tetragonal Ti6CN2 [P42/mnm, No. 136] was studied in PET-MAD-S 1.6 (machine-learned potential), where its energy of formation equals -1.27 eV/atom. Within BEEF-vdW, the (010) facet of orthorhombic Sc5As4Se [Immm, No. 71] (10.8 Å film) (remark: doubtful: it includes the strain energy of another functional's geometry) is found to have a surface energy of 0.65 J/m2. A neutral Va_Cu center in cubic V3Cu [Pm-3n, No. 223] (32-atom cell, V-rich) was studied in PET-OMat-S (machine-learned potential), where its defect formation energy equals 2.33 eV. Within PET-OMat-S (machine-learned potential), a Sc_Y center in hexagonal YCu2Zn3 [P6/mmm, No. 191] (1 in 6) is found to have a substitution energy of 0.52 eV. Within DFT-HSE06, the (100) facet of D023 MgAg3 (10.2 Å film) (remark: doubtful) is found to have a work function of 3.93 eV. Within DFT-HSE06, SrCa2Ga [P4/mmm] (remark: doubtful: it includes the strain energy of another functional's geometry) is found to have an energy of formation of -0.19 eV/atom. Within DFT-HSE06, monoclinic Na5AuCl4 [C2/m, No. 12] is found to have a volume of 23.7 Å³/atom. A Mo_Hf center (next to 6 N) in trigonal HfNbCN [P3m1, No. 156] (12.5% Mo) was studied in DFT-PBEsol, where its density of states within about 0.4 eV of the Fermi level equals 0.347 states/eV per atom. A Cd_Zn center in tetragonal Ir3Zn [I4/mmm, No. 139] (1 in 8) was studied in DFT-HSE06, where its substitution energy equals 1.39 eV. The (010) facet of orthorhombic Hg3STe2 [Cmc21, No. 36] (7.7 Å film) was studied in DFT-HSE06, where its computed smallest direct gap equals 1.419 eV. Within HISS, the (010) surface of TaPd2 [Immm] (3.8 Å film) is found to have a density of states within about 0.2 eV of the Fermi level of 0.575 states/eV per atom. NbV4Mn5 [P4/mmm] was studied in DFT-HSE06 (remark: doubtful: it includes the strain energy of another functional's geometry), where its energy of formation equals 0.47 eV/atom.